Calculated properties

When 3C-SiC (F-43m) with Bi on 0.926% of the C sites (4.5×10²⁰ cm⁻³) (periodic array of neutral dopants, at the undoped r2SCAN lattice, no spin-orbit coupling) is calculated with LAK on r2SCAN geometries (remark: not checked against measurements; the valence band edge is ill-defined), the calculated mean energy of the Bi p level in the gap (above the valence band edge) is 0.22 eV, the calculated bottom of the Bi p level in the gap (above the valence band edge) is 0.18 eV, the calculated top of the Bi p level in the gap (above the valence band edge) is 0.29 eV, the filling of the Bi p level in the gap is 100 % and the share on Bi of the Bi p level in the gap is 27 %.

We ran HSE06 on r2SCAN geometries on 3C-SiC (F-43m) with Bi on 1.56% of the C sites (7.6×10²⁰ cm⁻³) (periodic array of neutral dopants, at the undoped r2SCAN lattice, no spin-orbit coupling) (remark: not checked against measurements; the valence band edge is ill-defined) and found that its calculated mean energy of the Bi p level in the gap (above the valence band edge) is 0.47 eV, its calculated bottom of the Bi p level in the gap (above the valence band edge) is 0.39 eV, its calculated top of the Bi p level in the gap (above the valence band edge) is 0.59 eV, its filling of the Bi p level in the gap is 100 % and its share on Bi of the Bi p level in the gap is 27 %.